Simulation summary

MnFe3Co4 in R-3m / r2SCAN / RMS Fermi velocity v_F,rms 8.47 10⁵ m/s / plasma frequency for light polarized along a 5.07 eV / intraband plasma frequency for b-axis polarisation 5.07 eV / plasma frequency ω_p along c 5.46 eV
CuCrO4 in P21/m / r²SCAN+rVV10 / bulk modulus B 65 GPa